Relaxed structures from a DFT study of In on Ge's site at the 30° Shockley partial in Ge (Fd-3m)

They can include metastable forms and reference structures, such as a clean host or a free molecule. Learned potentials proposed many of the starting structures, and made any amorphous part.

The defect in the perfect supercell (Ge575In), relaxed in r2SCAN:
576
Lattice="20.8635 -19.6703 0 20.8635 19.6703 0 0 0 16.0607" pbc="T T T"
Ge 20.863 -17.212 0
Ge 23.18 -16.393 0.001
Ge 16.227 -13.931 0
Ge 23.18 -13.934 0.001
Ge 18.545 -13.113 0
Ge 25.496 -13.116 0.001
Ge 11.591 -10.654 -0.001
Ge 18.545 -10.654 0
Ge 25.497 -10.656 0.002
Ge 13.908 -9.835 0
Ge 20.863 -9.836 0
Ge 27.813 -9.837 0
Ge 13.909 -7.375 -0.001
Ge 20.861 -7.377 0
Ge 27.788 -7.375 0.02
Ge 9.273 -6.556 0
Ge 16.226 -6.557 0
Ge 23.177 -6.558 0.001
Ge 30.097 -6.572 0
Ge 9.273 -4.097 -0.001
Ge 16.228 -4.098 -0.001
Ge 23.183 -4.099 0
Ge 4.635 -3.279 0
Ge 11.591 -3.278 0
Ge 18.546 -3.281 0
Ge 25.501 -3.281 0
Ge 32.453 -3.243 0
Ge 4.636 -0.82 0
Ge 11.592 -0.818 0
Ge 18.547 -0.821 -0.001
Ge 25.502 -0.822 0
Ge 32.444 -0.794 0.018
Ge 39.41 -0.821 -0.001
Ge -0.001 -0.002 0.001
Ge 6.954 -0.001 0.001
Ge 13.909 0 0
Ge 20.865 -0.001 0
Ge 27.82 -0.002 0
Ge 34.771 0.002 -0.001
Ge 6.955 2.458 0
Ge 13.91 2.46 -0.001
Ge 20.864 2.458 -0.001
Ge 27.819 2.458 0
Ge 34.773 2.462 0.001
Ge 9.273 3.278 0.001
Ge 16.228 3.277 -0.001
Ge 23.182 3.278 0
Ge 30.135 3.281 0
Ge 37.091 3.28 0
Ge 9.274 5.737 -0.001
Ge 16.227 5.736 -0.001
Ge 23.182 5.737 -0.001
Ge 30.135 5.74 -0.001
Ge 11.591 6.565 0
Ge 18.545 6.558 0.001
Ge 25.499 6.557 0
Ge 32.453 6.557 0
Ge 18.543 9.018 -0.001
Ge 25.5 9.016 -0.001
Ge 13.927 9.821 0.032
Ge 20.862 9.836 0.001
Ge 27.817 9.837 0
Ge 27.819 12.296 -0.001
Ge 16.248 13.099 0.032
Ge 23.182 13.113 -0.001
Ge 23.181 15.572 -0.001
Ge 18.536 16.387 -0.001
Ge 13.962 12.26 0.08
Ge 19.703 -16.393 2.008
Ge 19.703 -13.934 2.008
Ge 26.66 -13.933 2.007
Ge 15.067 -13.113 2.008
Ge 22.02 -13.115 2.009
Ge 15.068 -10.653 2.008
Ge 22.02 -10.656 2.009
Ge 28.979 -10.652 2.006
Ge 10.431 -9.835 2.007
Ge 17.385 -9.835 2.008
Ge 24.336 -9.837 2.009
Ge 10.433 -7.375 2.006
Ge 17.385 -7.376 2.007
Ge 24.323 -7.378 2.016
Ge 31.302 -7.373 1.997
Ge 12.749 -6.557 2.007
Ge 19.702 -6.559 2.008
Ge 26.634 -6.559 2.02
Ge 33.633 -6.573 2.029
Ge 5.796 -4.097 2.007
Ge 12.751 -4.097 2.007
Ge 19.706 -4.1 2.007
Ge 26.66 -4.099 2.009
Ge 33.613 -4.106 1.996
Ge 8.113 -3.279 2.008
Ge 15.068 -3.279 2.007
Ge 22.023 -3.28 2.008
Ge 28.982 -3.284 2.002
Ge 35.929 -3.283 2.004
Ge 1.161 -0.819 2.007
Ge 8.114 -0.82 2.007
Ge 15.069 -0.819 2.007
Ge 22.024 -0.821 2.007
Ge 28.978 -0.821 2.008
Ge 35.93 -0.822 2.006
Ge 3.478 0 2.008
Ge 10.432 -0.001 2.008
Ge 17.387 -0.002 2.007
Ge 24.342 -0.002 2.007
Ge 31.288 0.021 2.018
Ge 38.248 -0.002 2.006
Ge 3.478 2.459 2.008
Ge 10.432 2.458 2.008
Ge 17.388 2.457 2.006
Ge 24.342 2.457 2.007
Ge 31.29 2.475 2.015
Ge 38.249 2.458 2.007
Ge 5.795 3.279 2.008
Ge 12.749 3.278 2.008
Ge 19.705 3.278 2.007
Ge 26.659 3.278 2.008
Ge 33.612 3.281 2.009
Ge 12.751 5.737 2.006
Ge 19.705 5.737 2.007
Ge 26.659 5.737 2.007
Ge 33.613 5.74 2.008
Ge 15.077 6.534 2.021
Ge 8.114 6.558 2.007
Ge 22.022 6.557 2.008
Ge 28.976 6.559 2.008
Ge 15.077 8.985 2.02
Ge 22.023 9.016 2.006
Ge 28.977 9.018 2.007
Ge 10.434 9.837 2.005
Ge 17.388 9.834 2.011
Ge 24.341 9.835 2.008
Ge 17.422 12.296 2.02
Ge 24.343 12.295 2.006
Ge 19.73 13.113 2.021
Ge 26.66 13.115 2.007
Ge 19.706 15.573 2.005
Ge 22.022 16.392 2.008
Ge 20.863 -17.212 4.015
Ge 23.181 -16.392 4.015
Ge 16.226 -13.934 4.015
Ge 23.182 -13.933 4.015
Ge 18.543 -13.115 4.016
Ge 25.499 -13.113 4.015
Ge 11.59 -10.653 4.015
Ge 18.543 -10.655 4.015
Ge 25.5 -10.654 4.015
Ge 13.907 -9.835 4.015
Ge 20.86 -9.837 4.016
Ge 27.818 -9.835 4.015
Ge 13.907 -7.375 4.014
Ge 20.855 -7.377 4.019
Ge 27.817 -7.375 4.014
Ge 9.275 -6.556 4.014
Ge 16.224 -6.557 4.014
Ge 23.169 -6.558 4.022
Ge 30.139 -6.561 4.008
Ge 9.274 -4.097 4.015
Ge 16.227 -4.098 4.014
Ge 23.182 -4.099 4.016
Ge 30.139 -4.1 4.013
Ge 37.089 -4.1 4.013
Ge 4.637 -3.277 4.015
Ge 11.591 -3.279 4.015
Ge 18.546 -3.281 4.014
Ge 25.5 -3.279 4.016
Ge 32.458 -3.282 4.007
Ge 4.638 -0.818 4.015
Ge 11.592 -0.82 4.015
Ge 18.547 -0.823 4.013
Ge 25.499 -0.82 4.016
Ge 32.452 -0.82 4.014
Ge 39.408 -0.821 4.014
Ge -0.001 -0.001 4.015
Ge 6.955 0.001 4.016
Ge 13.909 -0.001 4.015
Ge 20.864 -0.002 4.015
Ge 27.817 -0.002 4.016
Ge 34.771 -0.002 4.014
Ge 6.956 2.46 4.015
Ge 13.91 2.458 4.015
Ge 20.865 2.457 4.014
Ge 27.817 2.459 4.016
Ge 34.771 2.458 4.015
Ge 9.274 3.28 4.016
Ge 16.232 3.266 4.02
Ge 23.182 3.278 4.014
Ge 30.132 3.288 4.021
Ge 37.089 3.277 4.015
Ge 9.275 5.739 4.015
Ge 16.235 5.721 4.023
Ge 23.183 5.737 4.014
Ge 30.133 5.745 4.018
Ge 11.593 6.558 4.015
Ge 18.548 6.554 4.018
Ge 25.5 6.557 4.015
Ge 32.452 6.558 4.016
Ge 11.593 9.019 4.013
Ge 18.549 9.014 4.016
Ge 25.501 9.016 4.014
Ge 13.914 9.833 4.015
Ge 20.867 9.834 4.017
Ge 27.817 9.838 4.014
Ge 13.907 12.296 4.032
Ge 20.883 12.294 4.023
Ge 27.822 12.297 4.012
Ge 16.23 13.109 4.014
Ge 23.195 13.114 4.021
Ge 23.184 15.573 4.015
Ge 18.544 16.389 4.014
Ge 19.703 -16.393 6.023
Ge 19.704 -13.934 6.022
Ge 26.66 -13.932 6.023
Ge 15.066 -13.114 6.023
Ge 22.021 -13.114 6.023
Ge 15.066 -10.655 6.022
Ge 22.022 -10.655 6.023
Ge 28.979 -10.652 6.023
Ge 10.431 -9.833 6.023
Ge 17.383 -9.836 6.023
Ge 24.339 -9.836 6.023
Ge 10.432 -7.374 6.022
Ge 17.379 -7.376 6.022
Ge 24.339 -7.377 6.023
Ge 31.295 -7.373 6.022
Ge 12.749 -6.557 6.023
Ge 19.694 -6.558 6.023
Ge 26.659 -6.559 6.023
Ge 33.616 -6.559 6.023
Ge 5.798 -4.096 6.022
Ge 12.75 -4.098 6.022
Ge 19.704 -4.099 6.022
Ge 26.661 -4.099 6.022
Ge 33.61 -4.098 6.022
Ge 8.115 -3.277 6.023
Ge 15.068 -3.279 6.023
Ge 22.022 -3.279 6.023
Ge 28.98 -3.282 6.023
Ge 35.93 -3.283 6.022
Ge 1.159 -0.82 6.022
Ge 8.116 -0.818 6.023
Ge 15.069 -0.82 6.023
Ge 22.022 -0.82 6.022
Ge 28.978 -0.822 6.022
Ge 35.93 -0.822 6.022
Ge 3.477 0 6.023
Ge 10.433 0.001 6.023
Ge 17.39 -0.01 6.023
Ge 24.339 0 6.023
Ge 31.295 -0.001 6.022
Ge 38.248 -0.003 6.022
Ge 17.392 2.446 6.023
Ge 3.478 2.459 6.022
Ge 10.433 2.46 6.023
Ge 24.34 2.459 6.022
Ge 31.293 2.46 6.022
Ge 38.249 2.457 6.022
Ge 5.796 3.279 6.023
Ge 12.751 3.278 6.023
Ge 19.707 3.275 6.023
Ge 26.657 3.278 6.023
Ge 33.611 3.278 6.023
Ge 12.752 5.738 6.023
Ge 19.709 5.734 6.022
Ge 26.658 5.738 6.022
Ge 33.612 5.738 6.022
Ge 8.115 6.558 6.023
Ge 15.072 6.552 6.024
Ge 22.026 6.555 6.023
Ge 28.973 6.565 6.023
Ge 15.069 9.013 6.023
Ge 22.027 9.014 6.022
Ge 28.975 9.023 6.022
Ge 10.434 9.836 6.023
Ge 17.387 9.834 6.023
Ge 24.344 9.835 6.023
Ge 17.39 12.296 6.022
Ge 24.357 12.294 6.022
Ge 19.71 13.112 6.023
Ge 26.669 13.115 6.023
Ge 19.705 15.572 6.022
Ge 22.023 16.391 6.023
Ge 20.863 -17.212 8.03
Ge 23.181 -16.392 8.03
Ge 16.226 -13.934 8.029
Ge 23.182 -13.933 8.03
Ge 18.543 -13.115 8.03
Ge 25.5 -13.113 8.031
Ge 11.59 -10.652 8.03
Ge 18.543 -10.655 8.029
Ge 25.5 -10.654 8.03
Ge 13.908 -9.834 8.03
Ge 20.86 -9.836 8.03
Ge 27.818 -9.835 8.032
Ge 13.907 -7.375 8.031
Ge 20.855 -7.377 8.026
Ge 27.817 -7.375 8.031
Ge 9.275 -6.556 8.032
Ge 16.224 -6.557 8.031
Ge 23.169 -6.558 8.025
Ge 30.139 -6.561 8.037
Ge 9.274 -4.097 8.03
Ge 16.227 -4.098 8.03
Ge 23.182 -4.099 8.029
Ge 30.138 -4.099 8.032
Ge 37.089 -4.1 8.031
Ge 4.637 -3.277 8.03
Ge 11.591 -3.279 8.031
Ge 18.546 -3.282 8.032
Ge 25.5 -3.279 8.03
Ge 32.458 -3.282 8.037
Ge 4.638 -0.818 8.03
Ge 11.592 -0.819 8.03
Ge 18.547 -0.823 8.032
Ge 25.499 -0.82 8.029
Ge 32.452 -0.82 8.03
Ge 39.408 -0.821 8.03
Ge -0.001 -0.001 8.03
Ge 6.955 0.001 8.03
Ge 13.909 -0.001 8.031
Ge 20.864 -0.002 8.031
Ge 27.817 -0.002 8.03
Ge 34.77 -0.002 8.031
Ge 6.956 2.46 8.03
Ge 13.91 2.458 8.03
Ge 20.865 2.457 8.031
Ge 27.817 2.459 8.029
Ge 34.771 2.458 8.03
Ge 9.273 3.28 8.031
Ge 16.232 3.267 8.027
Ge 23.182 3.277 8.032
Ge 30.131 3.288 8.025
Ge 37.089 3.277 8.03
Ge 9.275 5.74 8.031
Ge 16.235 5.722 8.023
Ge 23.183 5.737 8.031
Ge 30.133 5.746 8.027
Ge 11.593 6.559 8.031
Ge 18.548 6.554 8.029
Ge 25.5 6.557 8.031
Ge 32.453 6.559 8.03
Ge 11.593 9.019 8.032
Ge 18.549 9.015 8.029
Ge 25.501 9.016 8.031
Ge 13.913 9.833 8.031
Ge 20.867 9.834 8.029
Ge 27.817 9.838 8.032
Ge 13.908 12.296 8.012
Ge 20.882 12.294 8.022
Ge 27.822 12.297 8.032
Ge 16.23 13.11 8.03
Ge 23.195 13.114 8.025
Ge 23.184 15.573 8.03
Ge 18.544 16.389 8.03
Ge 19.703 -16.393 10.038
Ge 19.703 -13.934 10.037
Ge 26.66 -13.932 10.038
Ge 15.067 -13.112 10.037
Ge 22.02 -13.115 10.037
Ge 15.068 -10.653 10.037
Ge 22.02 -10.656 10.036
Ge 28.978 -10.652 10.04
Ge 10.431 -9.835 10.039
Ge 17.385 -9.835 10.038
Ge 24.336 -9.837 10.037
Ge 10.433 -7.375 10.039
Ge 17.385 -7.376 10.037
Ge 24.323 -7.378 10.029
Ge 31.301 -7.372 10.049
Ge 12.749 -6.557 10.039
Ge 19.702 -6.559 10.038
Ge 26.633 -6.559 10.027
Ge 33.632 -6.572 10.016
Ge 5.796 -4.097 10.038
Ge 12.751 -4.097 10.038
Ge 19.706 -4.1 10.038
Ge 26.66 -4.099 10.036
Ge 33.612 -4.104 10.047
Ge 8.113 -3.278 10.038
Ge 15.068 -3.279 10.039
Ge 22.023 -3.28 10.038
Ge 28.981 -3.283 10.044
Ge 35.929 -3.282 10.041
Ge 1.161 -0.819 10.037
Ge 8.114 -0.819 10.037
Ge 15.069 -0.819 10.038
Ge 22.024 -0.821 10.038
Ge 28.977 -0.82 10.036
Ge 35.93 -0.821 10.039
Ge 3.478 0.001 10.037
Ge 10.432 -0.001 10.038
Ge 17.387 -0.002 10.039
Ge 24.342 -0.002 10.039
Ge 31.287 0.022 10.026
Ge 38.247 -0.002 10.039
Ge 3.478 2.459 10.037
Ge 10.432 2.459 10.038
Ge 17.388 2.457 10.039
Ge 24.342 2.458 10.038
Ge 31.29 2.476 10.03
Ge 38.249 2.458 10.037
Ge 5.795 3.279 10.038
Ge 12.749 3.278 10.038
Ge 19.705 3.278 10.039
Ge 26.659 3.278 10.038
Ge 33.612 3.281 10.037
Ge 12.751 5.738 10.039
Ge 19.705 5.737 10.038
Ge 26.659 5.737 10.038
Ge 33.613 5.74 10.037
Ge 15.077 6.536 10.027
Ge 8.114 6.558 10.039
Ge 22.022 6.557 10.039
Ge 28.976 6.559 10.038
Ge 15.077 8.987 10.026
Ge 22.023 9.016 10.038
Ge 28.977 9.018 10.038
Ge 10.433 9.838 10.042
Ge 17.387 9.834 10.035
Ge 24.341 9.836 10.038
Ge 17.421 12.297 10.024
Ge 24.343 12.295 10.038
Ge 19.729 13.113 10.025
Ge 26.66 13.115 10.039
Ge 19.706 15.573 10.038
Ge 22.022 16.392 10.037
Ge 20.863 -17.212 12.045
Ge 23.18 -16.393 12.045
Ge 16.228 -13.93 12.044
Ge 23.18 -13.934 12.044
Ge 18.545 -13.112 12.045
Ge 25.496 -13.116 12.045
Ge 11.591 -10.653 12.045
Ge 18.545 -10.653 12.045
Ge 25.498 -10.656 12.044
Ge 13.908 -9.835 12.046
Ge 20.863 -9.836 12.046
Ge 27.813 -9.837 12.047
Ge 13.909 -7.375 12.046
Ge 20.861 -7.377 12.045
Ge 27.788 -7.374 12.025
Ge 9.273 -6.556 12.046
Ge 16.226 -6.557 12.046
Ge 23.177 -6.558 12.046
Ge 30.096 -6.572 12.046
Ge 9.273 -4.097 12.045
Ge 16.228 -4.098 12.045
Ge 23.183 -4.099 12.045
Ge 30.145 -4.105 12.048
Ge 37.084 -4.104 12.05
Ge 4.635 -3.278 12.046
Ge 11.591 -3.278 12.046
Ge 18.546 -3.28 12.046
Ge 25.501 -3.281 12.046
Ge 32.453 -3.24 12.045
Ge 4.636 -0.819 12.045
Ge 11.592 -0.818 12.046
Ge 18.547 -0.821 12.046
Ge 25.502 -0.822 12.045
Ge 32.443 -0.792 12.025
Ge 39.41 -0.82 12.045
Ge -0.001 -0.001 12.044
Ge 6.954 0 12.045
Ge 13.909 0.001 12.046
Ge 20.865 -0.001 12.046
Ge 27.82 -0.002 12.046
Ge 34.771 0.003 12.046
Ge 6.955 2.458 12.045
Ge 13.91 2.461 12.046
Ge 20.864 2.458 12.046
Ge 27.819 2.458 12.045
Ge 34.773 2.462 12.043
Ge 9.273 3.278 12.045
Ge 16.228 3.277 12.047
Ge 23.182 3.278 12.046
Ge 30.135 3.282 12.046
Ge 37.091 3.281 12.045
Ge 9.273 5.738 12.046
Ge 16.227 5.736 12.047
Ge 23.182 5.737 12.046
Ge 30.135 5.741 12.046
Ge 11.591 6.565 12.047
Ge 18.544 6.558 12.046
Ge 25.499 6.557 12.046
Ge 32.453 6.557 12.046
Ge 18.544 9.018 12.046
Ge 25.5 9.016 12.045
Ge 13.926 9.822 12.017
Ge 20.862 9.836 12.045
Ge 27.817 9.837 12.046
Ge 13.961 12.261 11.964
Ge 20.865 12.296 12.046
Ge 27.819 12.296 12.045
Ge 16.247 13.099 12.014
Ge 23.182 13.113 12.046
Ge 23.181 15.573 12.045
Ge 18.537 16.388 12.046
Ge 11.594 9.026 12.052
Ge 19.711 -16.382 14.053
Ge 19.709 -13.926 14.053
Ge 26.647 -13.948 14.053
Ge 15.067 -13.114 14.053
Ge 22.025 -13.11 14.053
Ge 15.068 -10.654 14.053
Ge 22.024 -10.652 14.053
Ge 28.959 -10.685 14.053
Ge 10.431 -9.835 14.053
Ge 17.385 -9.836 14.053
Ge 24.341 -9.835 14.053
Ge 31.256 -9.85 14.054
Ge 10.432 -7.375 14.053
Ge 17.385 -7.376 14.053
Ge 24.338 -7.375 14.053
Ge 31.195 -7.411 14.053
Ge 12.75 -6.557 14.053
Ge 19.702 -6.558 14.053
Ge 26.655 -6.56 14.053
In 33.612 -6.556 14.054
Ge 5.796 -4.097 14.053
Ge 12.751 -4.097 14.053
Ge 19.706 -4.099 14.053
Ge 26.662 -4.1 14.053
Ge 33.615 -3.988 14.051
Ge 8.113 -3.278 14.053
Ge 15.068 -3.279 14.053
Ge 22.024 -3.28 14.054
Ge 28.981 -3.283 14.053
Ge 35.932 -3.24 14.053
Ge 1.156 -0.823 14.053
Ge 8.114 -0.818 14.053
Ge 15.069 -0.819 14.053
Ge 22.024 -0.821 14.053
Ge 28.98 -0.822 14.053
Ge 35.955 -0.792 14.052
Ge 3.473 -0.005 14.053
Ge 10.432 0.001 14.053
Ge 17.388 -0.002 14.053
Ge 24.342 -0.002 14.053
Ge 31.296 0.003 14.053
Ge 38.264 0.022 14.053
Ge 3.472 2.452 14.053
Ge 10.433 2.461 14.053
Ge 17.388 2.457 14.053
Ge 24.342 2.458 14.053
Ge 31.294 2.462 14.053
Ge 38.26 2.475 14.052
Ge 5.787 3.268 14.054
Ge 12.75 3.282 14.054
Ge 19.705 3.278 14.053
Ge 26.659 3.278 14.054
Ge 33.613 3.278 14.053
Ge 12.75 5.742 14.053
Ge 19.704 5.738 14.053
Ge 26.659 5.737 14.053
Ge 33.613 5.738 14.053
Ge 8.096 6.535 14.054
Ge 15.068 6.564 14.054
Ge 22.022 6.557 14.053
Ge 28.976 6.559 14.054
Ge 15.062 9.025 14.054
Ge 22.022 9.017 14.053
Ge 28.977 9.018 14.053
Ge 17.382 9.837 14.053
Ge 24.34 9.836 14.053
Ge 17.376 12.298 14.053
Ge 24.343 12.295 14.053
Ge 19.696 13.11 14.053
Ge 26.66 13.114 14.053
Ge 19.7 15.57 14.053
Ge 22.018 16.389 14.053
Ge 30.145 -4.105 16.056
Ge 37.083 -4.105 16.054
Ge 11.595 9.027 16.054
Ge 20.865 12.295 16.059
